We ran PBEsol on the Ca₂MgPdZn (100) surface [Imm2, No. 44] (6.5 Å film) and found that its workfunction is 3.35 eV.

When Al2InB3Sb5As [P1] is calculated with PBEsol, the E_mix (ref. Al₂InB₃Sb₆ and Al₂InB₃As₆, both Cm) is -38.53 meV per atom.

When neutral antisite mercury on the magnesium sublattice (Hg_Mg) (8-fold site) in ordered Mg₀.₆₂₅Hg₀.₃₇₅ [P6₃/mcm, No. 193] (32-atom cell) is calculated with r2SCAN, the density of electronic states g(E) within roughly 0.4 eV on either side of the Fermi level is 0.276 states/eV per atom.

We ran TPSS on In₅GaSb₃As₃ [Cm, No. 8] and found that its ΔHf is -0.13 eV/atom.

When the D022 VPd₃ (100) surface (7.6 Å film) is calculated with PBE+rVV10L, the total magnetic moment per atom is 0.24 μB/atom.

We ran PBE on a neutral nitrogen monovacancy (V_N) (site 2 of 2) in GaAl₂N₃ [Immm, No. 71] (30-atom cell) and found that its average outward breathing displacement of the defect's nearest neighbours is -0.014 Å and its largest displacement magnitude among host-lattice atoms is 0.184 Å.

When the (11-20) surface of Ga2Al3As5 [Cm] (6.0 Å film) is calculated with HSE06, the calculated direct band gap is 1.095 eV.

When the neutral bromine self-interstitial (Brᵢ) in vacancy-ordered double perovskite Rb₂TeBr₆ [Fm-3m, No. 225] (36-atom cell, from the pure elements) is calculated with PBE+D3(BJ) (remark: doubtful: it includes the strain energy of another functional's geometry), the E_f is 1.77 eV.

When neutral lithium at an interstitial site (Liᵢ) in Ba₂LaTaO₆ [R-3, No. 148] (30-atom cell) is calculated with r2SCAN, the largest displacement magnitude among host-lattice atoms is 0.530 Å.

We ran PET-OMat-S (machine-learned potential) on ordered Cd₀.₅Mg₀.₂₅Zn₀.₂₅Se₀.₃₇₅Te₀.₆₂₅ [Pm, No. 6] and found that its polycrystalline transverse sound velocity is 1.763 km s⁻¹ and its Debye temperature from elastic constants is 186.2 K.

When tin substituting for bismuth (Sn_Bi) in CaCdBiF [P4/nmm, No. 129] (1 in 8) is calculated with r2SCAN, the density of electronic states g(E) within roughly 0.4 eV on either side of the Fermi level is 0.116 states/eV per atom.

When the (11-20) surface of InAl2As3 [P3m1] (6.2 Å film) is calculated with HSE06@PBE, the calculated E_gap is 0.95 eV.

When the (100) surface of Pd2Ni3 [C2/m] (11.0 Å film) is calculated with MACE-MPA-0 (machine-learned potential), the surface energy is 1.98 J/m².

We ran AM05 on the NbW₂Mo₂ (010) surface [Fmm2, No. 42] (4.5 Å film) and found that its workfunction is 4.22 eV.

We ran PBEsol on SnSi₂Ge₃ [P3m1, No. 156] and found that its compression modulus is 68 GPa.

When the RhCo (001) surface [C2/m, No. 12] (15.8 Å film) is calculated with r2SCAN, the total magnetic moment per atom is 1.38 μB/atom.